With PET-OMat-S (machine-learned potential), we obtain for Ga$_{3}$Al$_{2}$N$_{5}$ [I-4m2, No. 119] a formation energy of -0.88 eV per atom.